| crystal | symmetry | system | method | remark | result |
|---|---|---|---|---|---|
| diamond cubic silicon | Fd-3m, No. 227 | As interstitial, net spin 1 μB at charge 0 and 0 μB at charge -1 | HSE | - | (0/-1) CTL above the VBM 0.80 eV; (0/-1) CTL below the CBM 0.34 eV |
| Rh(acac)(CO)2* on the Rh(111) surface | - | acac: acetylacetonate | detailed balance with unit sticking on optB88-vdW//rev-vdW-DF2 | the same calculation in rev-vdW-DF2 missed its lab check on binding energies | log10 of the rate constant for desorption in s⁻¹ at 200 °C -15.3; log10 of the rate constant for desorption in s⁻¹ at 300 °C -9.3; log10 of the rate constant for desorption in s⁻¹ at 400 °C -5.0 |
| HfF4(100) with a single HfF4 unit added | - | reaction Hf* + F* + H2(g) → HfH* + HF(g) at the added Hf atom (originally bonded to 6 F), 1.52 nm² cell | HSE06-D3(BJ)//r2SCAN+rVV10 | not checked against measurements | ΔE_uptake of the ligand 1.87 eV |
| InGaZnO4 in a low-density amorphous state at 4.75 g/cm³ | - | In atom (bonded to 5 O; to 4 O without the defect; 2.79 Å from the defect) at interstitial H (charge -1; as a hydroxyl; nearest metals Ga at 2.4 Å, Zn at 2.6 Å, In at 2.8 Å, Zn at 3.3 Å and Zn at 3.4 Å) | LAK on r2SCAN geometries | such values missed their lab check, which had only other elements; a learned potential made the glass; metals trap two of the electrons, and in HSE06 such forms are almost never as stable as charge +1; includes a lasting rearrangement of the glass | ¹¹⁵In C_Q 299 MHz |